{"compound": "amorphous InGaZnO_x (In/Ga/Zn molar ratio 3/1/1)", "system": "O atom (bonded to 2 In and 1 Zn; 2.22 Å from the defect) at an O vacancy (charge +2; the missing O was bonded to 2 In and 2 Zn; nearest metals Zn at 2.1 Å, In at 2.2 Å, In at 2.4 Å, Zn at 3.1 Å and In at 3.8 Å)", "method": "DFT-r2SCAN", "remark": "such values missed their lab check; a learned potential made the glass", "quadrupole coupling C_Q of ¹⁷O [MHz]": 5.78, "field-gradient asymmetry η": 0.45}
{"compound": "amorphous InGaZnO_x (In/Ga/Zn molar ratio 1/1/4)", "system": "O atom (bonded to 4 Zn; 3.33 Å from the defect) at an O vacancy (charge 0; the missing O was bonded to 4 Zn; nearest metals Zn at 1.6 Å, Zn at 1.7 Å, Zn at 1.8 Å, Zn at 1.8 Å and Ga at 3.5 Å)", "method": "DFT-r2SCAN", "remark": "such values missed their lab check; a learned potential made the glass", "quadrupole coupling C_Q of ¹⁷O [MHz]": 1.78, "field-gradient asymmetry η": 0.65}
{"compound": "amorphous oxide of In and Zn in the atomic ratio 1:1", "system": "O atom (bonded to 1 In and 3 Zn at 1.97 to 2.11 Å), pristine, quenched model 6", "method": "r2SCAN with semicore states", "remark": "such values missed their lab check; a learned potential made the glass; the sign means little, as η is near 1", "quadrupole coupling C_Q of ¹⁷O [MHz]": 2.35}
{"compound": "amorphous oxide of In and Zn in the atomic ratio 1:3", "system": "O atom (bonded to 4 Zn; 3.87 Å from the defect) at interstitial H (charge +1; as a hydroxyl; nearest metals Zn at 2.3 Å, Zn at 2.4 Å, In at 2.6 Å, In at 2.8 Å and In at 2.9 Å)", "method": "HSE06 on r2SCAN geometries", "remark": "such values missed their lab check; a learned potential made the glass", "quadrupole coupling C_Q of ¹⁷O [MHz]": 3.53}
{"compound": "amorphous InGaZnO_x (In/Ga/Zn molar ratio 4/1/1)", "system": "O atom (bonded to 3 In and 1 Zn at 2.11 to 2.18 Å), pristine, quenched model 7", "method": "LAK on r2SCAN geometries", "remark": "such values missed their lab check; a learned potential made the glass", "quadrupole coupling C_Q of ¹⁷O [MHz]": -1.45}
{"compound": "amorphous In-Ga-Zn oxide (In:Ga:Zn = 3:2:1)", "system": "O atom (bonded to 1 In, 1 Ga and 1 Zn; 3.77 Å from the defect) at an O vacancy (charge +2; the missing O was bonded to 1 In, 1 Ga and 1 Zn; nearest metals Ga at 2.1 Å, Zn at 2.1 Å, In at 2.2 Å, Ga at 3.1 Å and Ga at 3.3 Å)", "method": "HSE06 on r2SCAN geometries", "remark": "such values missed their lab check; a learned potential made the glass", "quadrupole coupling C_Q of ¹⁷O [MHz]": 5.35}
{"compound": "amorphous oxide of In and Ga in the atomic ratio 2:1", "system": "O atom (bonded to 1 In and 2 Ga; 3.03 Å from the defect) at an O vacancy (charge +2; the missing O was bonded to 2 In and 1 Ga; nearest metals Ga at 2.0 Å, In at 2.3 Å, In at 2.6 Å, Ga at 2.9 Å and Ga at 3.7 Å)", "method": "DFT-r2SCAN", "remark": "such values missed their lab check; a learned potential made the glass", "quadrupole coupling C_Q of ¹⁷O [MHz]": 5.15, "field-gradient asymmetry η": 0.18}
{"compound": "amorphous Ga-Zn oxide (Ga:Zn = 1:2)", "system": "O atom (bonded to 1 Ga and 2 Zn; 3.03 Å from the defect) at interstitial H (charge -1; as H on metal; nearest metals Zn at 1.7 Å, Ga at 1.7 Å, Zn at 2.7 Å, Zn at 3.0 Å and Zn at 3.1 Å)", "method": "DFT-r2SCAN", "remark": "such values missed their lab check; a learned potential made the glass; usually not the lowest form at this charge", "quadrupole coupling C_Q of ¹⁷O [MHz]": 5.03, "field-gradient asymmetry η": 0.56}
{"compound": "amorphous In-Ga-Zn oxide (In:Ga:Zn = 2:1:3)", "system": "O atom (bonded to 1 In and 2 Ga; 2.53 Å from the defect) at an O vacancy holding two H (charge 0; as two H on metals; the missing O was bonded to 3 In and 1 Zn; nearest metals In at 2.0 Å, In at 2.1 Å, Zn at 2.5 Å, In at 2.6 Å and Zn at 3.2 Å)", "method": "DFT-r2SCAN", "remark": "such values missed their lab check; a learned potential made the glass", "quadrupole coupling C_Q of ¹⁷O [MHz]": 6.12, "field-gradient asymmetry η": 0.23}
{"compound": "amorphous In-Ga-Zn oxide (In:Ga:Zn = 3:1:2)", "system": "O atom (bonded to 1 In, 1 Ga and 1 Zn; 2.90 Å from the defect) at an O vacancy with one H 4.4 Å away (charge -1; as H on metal; the missing O was bonded to 3 In; the metals nearest to the vacant site are In at 1.5 Å, In at 2.2 Å, Ga at 2.5 Å, In at 2.7 Å and In at 3.5 Å)", "method": "DFT-r2SCAN", "remark": "such values missed their lab check; a learned potential made the glass; it may ionize in a larger cell; metals trap two of the electrons, and in HSE06 such forms are almost never as stable as charge +1; includes a lasting rearrangement of the glass", "quadrupole coupling C_Q of ¹⁷O [MHz]": 3.69, "field-gradient asymmetry η": 0.63}
{"compound": "amorphous InGaZnO_x (In/Ga/Zn molar ratio 1/2/1)", "system": "O atom (bonded to 4 In; 3.53 Å from the defect) at interstitial H (charge -1; as a hydroxyl; nearest metals Zn at 2.3 Å, Ga at 2.6 Å, In at 2.7 Å, In at 2.7 Å and In at 2.8 Å)", "method": "DFT-r2SCAN", "remark": "such values missed their lab check; a learned potential made the glass; metals trap two of the electrons, and in HSE06 such forms are almost never as stable as charge +1; includes a lasting rearrangement of the glass", "quadrupole coupling C_Q of ¹⁷O [MHz]": -1.78, "field-gradient asymmetry η": 0.72}
{"compound": "amorphous Ga2O3", "system": "O atom (bonded to 3 Ga; 3.68 Å from the defect) at interstitial H (charge +1; as a hydroxyl; nearest metals Ga at 2.5 Å, Ga at 2.5 Å, Ga at 2.7 Å, Ga at 2.9 Å and Ga at 3.1 Å)", "method": "HSE06 on r2SCAN geometries", "remark": "such values missed their lab check; a learned potential made the glass", "quadrupole coupling C_Q of ¹⁷O [MHz]": 4.86}